Simulation summary

## Al2Lu (Fd-3m), randomly placed Lu vacancies, 5.9 per 100 lattice sites, or 18% of the Lu sites, atoms at rest, averaged over directions
r2SCAN + Kubo-Greenwood on PBEsol geometries results
remark: not checked against measurements
residual electrical resistivity: 88.1 μΩ cm
residual resistivity per unit defect concentration: 15 μΩ cm per % of sites

## NiAl (nickel monoaluminide) (Pm-3m), randomly distributed N interstitials, c = 6.1/100 per lattice site, no phonons, direction-averaged
LDA + Kubo-Greenwood on PBEsol geometries results
remark: not checked against measurements
residual electrical resistivity: 83.4 μΩ cm
residual resistivity per unit defect concentration: 14 μΩ cm per % of sites

## HfN (hafnium nitride) (Fm-3m), vacancies created by randomly removing Hf atoms, c = 5.8/100 per lattice site, or 12% relative to Hf sites only, static ions, directional average
r2SCAN + Kubo-Greenwood on PBEsol geometries results
remark: not checked against measurements
residual electrical resistivity: 54.2 μΩ cm
residual resistivity per unit defect concentration: 9.4 μΩ cm per % of sites

## Mo3Si (trimolybdenum silicide) (Pm-3n), randomly distributed Si_Mo substitutional defects, c = 12.0/100 per lattice site, or 16% relative to Mo sites only, static ions, directional average
PBEsol + Kubo-Greenwood results
remark: not checked against measurements
residual electrical resistivity: 118 μΩ cm
residual resistivity per unit defect concentration: 9.9 μΩ cm per % of sites

## Ta (tantalum) (Im-3m), randomly distributed N interstitials, c = 12.0/100 per lattice site, no phonons, direction-averaged
LDA + Kubo-Greenwood on PBEsol geometries results
remark: not checked against measurements
residual electrical resistivity: 58.2 μΩ cm
residual resistivity per unit defect concentration: 4.9 μΩ cm per % of sites

## Mo (Im-3m), randomly placed interstitial H atoms, 3.0 per 100 lattice sites, atoms at rest, averaged over directions
PBEsol + Kubo-Greenwood results
remark: not checked against measurements
residual electrical resistivity: 2.6 μΩ cm
residual resistivity per unit defect concentration: 0.87 μΩ cm per % of sites

## Al3Lu (Pm-3m), randomly distributed Lu_Al substitutional defects, c = 5.8/100 per lattice site, or 8% relative to Al sites only, static ions, directional average
LDA + Kubo-Greenwood on PBEsol geometries results
remark: not checked against measurements
residual electrical resistivity: 72.4 μΩ cm
residual resistivity per unit defect concentration: 13 μΩ cm per % of sites

## Ti5Si3 (pentatitanium trisilicide) (P63/mcm), vacancies created by randomly removing Si atoms, c = 6.2/100 per lattice site, or 17% relative to Si sites only, static ions, directional average
PBEsol + Kubo-Greenwood results
remark: not checked against measurements; may be somewhat high, as the method gives the perfect crystal a resistivity too; the host has few or slow carriers, so it may be off severalfold; run without spin, though such a defect may be magnetic
residual electrical resistivity: 141 μΩ cm
residual resistivity per unit defect concentration: 23 μΩ cm per % of sites

## TiC (Fm-3m), randomly placed O atoms on C sites, 5.8 per 100 lattice sites, or 12% of the C sites, atoms at rest, averaged over directions
LDA + Kubo-Greenwood on PBEsol geometries results
remark: not checked against measurements; the extrapolation to zero broadening is over 20% unsure; may be somewhat high, as the method gives the perfect crystal a resistivity too
residual electrical resistivity: 53.7 μΩ cm
residual resistivity per unit defect concentration: 9.3 μΩ cm per % of sites

## PdSi (palladium monosilicide) (Pnma), vacancies created by randomly removing Si atoms, c = 6.2/100 per lattice site, or 12% relative to Si sites only, static ions, directional average
PBEsol + Kubo-Greenwood results
remark: not checked against measurements; a cell changed shape, which a film might not allow
residual electrical resistivity: 94.6 μΩ cm
residual resistivity per unit defect concentration: 15 μΩ cm per % of sites

## Al3Sc (scandium trialuminide) (Pm-3m), randomly distributed N interstitials, c = 12.0/100 per lattice site, no phonons, direction-averaged
LDA + Kubo-Greenwood on PBEsol geometries results
remark: not checked against measurements
residual electrical resistivity: 102 μΩ cm
residual resistivity per unit defect concentration: 8.5 μΩ cm per % of sites

## TaC (tantalum carbide) (Fm-3m), randomly distributed Cl_C substitutional defects, c = 5.8/100 per lattice site, or 12% relative to C sites only, static ions, directional average
PBEsol + Kubo-Greenwood results
remark: not checked against measurements
residual electrical resistivity: 75.3 μΩ cm
residual resistivity per unit defect concentration: 13 μΩ cm per % of sites

## RhAl (Pm-3m), randomly placed Ru atoms on Rh sites, 6.1 per 100 lattice sites, or 12% of the Rh sites, atoms at rest, averaged over directions
r2SCAN + Kubo-Greenwood on PBEsol geometries results
remark: not checked against measurements; over 15% unsure, as the sampled cells differ; the extrapolation to zero broadening is over 20% unsure
residual electrical resistivity: 9.1 μΩ cm
residual resistivity per unit defect concentration: 1.5 μΩ cm per % of sites

## structurally amorphous CoAl, melt-quenched, begun with parallel moments, atoms at rest, two spin channels in parallel
r2SCAN + Kubo-Greenwood on PBEsol geometries results
remark: the same calculation in PBEsol missed its lab check on glasses; spin mixing could raise it; this functional tends to overestimate metals' moments; a learned potential made the glass
ρ0: 191 μΩ cm

## structurally amorphous W65P35, melt-quench model, fixed atomic positions
LDA + Kubo-Greenwood on PBEsol geometries results
remark: the same calculation in r2SCAN missed its lab check on glasses; a learned potential made the glass
ρ0: 167 μΩ cm

## CuAl (C2/m), anti-site disordering, chemical long-range order 0.90 on a scale from 0 for random to 1 for ordered, stationary atoms, mean over directions
r2SCAN + Kubo-Greenwood on PBEsol geometries results
remark: not checked against measurements; over 15% unsure, as the sampled cells differ
residual electrical resistivity: 11.3 μΩ cm